Simulation summary

HSE06 predicts that a (11-20)-oriented Pt$_{2}$PdNi$_{3}$ surface (P3m1, trigonal) (6.7 Å slab) has a computed band-gap energy of 0.0 eV. r2SCAN predicts that Au$_{5}$AgZn$_{4}$ (P4/mmm, tetragonal) has an average DOS within approximately ±0.4 eV of the Fermi level of 0.232 states/eV per atom.